Calculated properties

## C8H7CuO2S (space group Pc, #7), conduction electrons
HSE06 + spin-orbit coupling results
Seebeck coefficient at 900 K and a carrier concentration of 1e+18 cm⁻³: -688 μV/K
Seebeck coefficient at 900 K and a carrier concentration of 1e+19 cm⁻³: -490 μV/K
Seebeck coefficient at 900 K and a carrier concentration of 1e+20 cm⁻³: -296 μV/K
Seebeck coefficient at 900 K and a carrier concentration of 1e+21 cm⁻³: -128 μV/K

## IrAlO4 (space group Cmmm, #65)
r2SCAN meta-GGA results
V_zz(Ir): 17.0 ×10²¹ V/m²
EFG asymmetry parameter η at the Ir site: 0.77

## HgCsN (space group C2/m, #12)
r²SCAN+rVV10 results
DOS at E_F with SOC: 0.65 per eV per atom

## PdCu5Au2 (space group I4/mmm)
r2SCAN meta-GGA results
V_zz(Au): -10.2 ×10²¹ V/m²
EFG asymmetry parameter η at the Au site: 0.57

## Pt2Pd6Ni (space group C2/m, #12)
r2SCAN meta-GGA results
mean Bader charge on nickel atoms: 0.44 e
mean Bader charge on palladium atoms: -0.02 e
mean Bader charge on platinum atoms: -0.15 e

## palladium iodate (space group Pbca, #61), copper interstitial, chemical potential limit: equilibrium with host decomposition phases
r²SCAN+rVV10 with HSE06 band edges results
defect formation energy of the +2 charge state for E_F at the valence band edge: 0.42 eV

## neodymium metaborate (space group C2/c, #15), germanium on the boron site, 8f site at (0.23, 0.43, 0.08), most favorable growth conditions for the defect
r²SCAN with HSE06 band edges results
remark: further charges may be stable
defect formation energy of the +1 charge state for E_F at the valence band edge: -1.79 eV

## film of NbAs(001) (I41md) on Cu3TaSe4(100) (P-43m)
r²SCAN+rVV10 results
remark: this method failed a lab check: work of separation
ideal work of separation: 0.31 J/m^2

## Nb3Sc11O24 (space group P1, #1), titanium on the niobium site, 1a position (0.75, 0.75, 0.75), optimal growth conditions for forming this defect
r²SCAN with HSE06 band edges results
E_form (E_F at midgap): -0.04 eV

## PtCo2La6 (space group P-31m, #162)
r²SCAN+rVV10 results
V_zz(Pt): -4.37 ×10²¹ V/m²
EFG asymmetry parameter η at the Pt site: 0.00

## MgRh2Ir (space group Imm2)
r2SCAN meta-GGA results
EFG asymmetry parameter η at the Rh site: 0.22

## NbCr2Ba3O9 (space group P-3m1, #164)
HSE06 hybrid DFT results
max. abs. magnetic moment per Cr atom (within atomic spheres): 2.46 μ_B

## SnRhNiTi (space group I-4m2, #119)
r²SCAN + spin-orbit coupling results
m_orb(Rh) for M ∥ c: 0.017 μ_B
m_orb(Sn) for M ∥ c: 0.003 μ_B
orbital magnetic moment of rhodium with spins along the a axis: 0.009 μ_B
orbital magnetic moment of tin with spins along the a axis: -0.001 μ_B

## Sn3In4O12 (space group P1, #1), chlorine on the oxygen site, 1a position (0.48, 0.63, 0.17), optimal growth conditions for forming this defect
r²SCAN with HSE06 band edges results
remark: further charges may be stable
E_form (E_F at midgap): 0.28 eV

## A-site-ordered perovskite Sn4Cu3SrO12, temperature: 600 K
r2SCAN meta-GGA results
heat-carrier mean free path (median): 39 nm
median phonon lifetime (heat-carrying modes): 8.2 ps

## La2O2(O2) (space group C2/m), holes
HSE06 + spin-orbit coupling results
maximum power factor per unit relaxation time (PF/τ) at 300 K: 23 ×10¹⁰ W/(m K² s)
maximum power factor per unit relaxation time (PF/τ) at 600 K: 35 ×10¹⁰ W/(m K² s)
maximum power factor per unit relaxation time (PF/τ) at 900 K: 38 ×10¹⁰ W/(m K² s)

## AuCu3Pt2 (space group P4/mmm, #123), 197Au nuclear gamma resonance (NGR) spectrum
r2SCAN meta-GGA results
gold quadrupole splitting Δ: 0.83 mm/s
V_zz(Au): 7.84 ×10²¹ V/m²
EFG asymmetry parameter η at the Au site: 0.00

## amorphous AsSbSe (atomic ratio As:Sb:Se = 14:16:70)
r2SCAN meta-GGA results
static dielectric constant: 12.738

## blossite (copper(II) pyrovanadate), Cu 2p core level, reference: copper, in space group 225
r2SCAN meta-GGA results
remark: Divalent Cu's line probably comes out about 2 eV too low, so even the shift's sign may be wrong
binding energy E_B (E_VBM = 0): 930.72 eV
binding energy shift ΔE_B: -1.98 eV
final-state contribution to the core-level shift: -1.20 eV

## HfCr2MnS6 (space group R3, #146)
r²SCAN + spin-orbit coupling results
m_orb(Mn) for M ∥ c: 0.005 μ_B
m_orb(Hf) for M ∥ c: -0.008 μ_B
orbital magnetic moment of manganese with spins along the a axis: 0.004 μ_B

## Fe2Ni6Ir (space group C2/m)
r²SCAN + spin-orbit coupling results
MCA constant: 1.24 MJ/m³
magnetic anisotropy ΔE: 0.098 meV per magnetic atom
anisotropy field B_a: 2.5 T
magnetic hardness parameter κ: 0.99
upper bound on (BH)_max: 317 kJ/m³

## PdLaAs (space group P63/mmc, #194), holes in the valence band
r²SCAN + spin-orbit coupling results
remark: The undoped crystal's own electrons and holes change the coefficient by 10 μV/K or more up to 10²⁰ per cm³ at 300 K, up to 10²⁰ at 600 K and up to 10²⁰ at 900 K, and the second set's often at heavier doping and lower temperature too. Those values, of which some even have their sign reversed, hang on the overlap, and on giving electrons and holes the same relaxation time. r2SCAN can close a real gap. HSE06 gives these bands no gap
Seebeck coefficient at 900 K and a carrier concentration of 1e+19 cm⁻³: 8 μV/K

## film of InGaSb2(001) (P-4m2) [zincblende (100)] on AlSb(100) (F-43m), fit 2
r²SCAN+rVV10 results
work of separation W_sep: 1.85 J/m^2

## Mg3BiRb2F12 (space group R-3m, #166)
HSE06 hybrid DFT results
theoretical direct band gap: 1.59 eV